With HSE12, we obtain for CdCs2GeCl6 [Fm-3m] a theoretical band gap of 3.04 eV.

With LAK, we obtain for Zn2Cd2CaS5 [R3m] a theoretical band gap of 2.17 eV.

With HSE, we obtain for ZrN [R3m] a theoretical band gap of 0.00 eV. In experiments on ZrN (NaCl type, Fm-3m), the band gap is 0 eV (a metal, no gap).

With SCAN, we obtain for SnAlNaTe4 [I-4] a theoretical band gap of 1.49 eV.